am-SiO2 with a surface F concentration of 4.1 at./nm², O atom (bonded to P, and to Si of the surface) of intact adsorbed BuPO3H2, adsorbed at a surface density of 0.69 × 10¹⁴ per cm² by r²SCAN ΔSCF on r²SCAN+rVV10 geometries (remark: not checked against measurements; one small patch, and a learned potential made the glass; the surface is metastable, as it has a lower form) -> core-level O 1s binding-energy shift (relative to O bonded to P in gaseous BuPO3H2) 2.66 eV, initial-state part of the O 1s shift (relative to O bonded to P in gaseous BuPO3H2) 3.43 eV, final-state (screening) part of the O 1s shift (relative to O bonded to P in gaseous BuPO3H2) -0.77 eV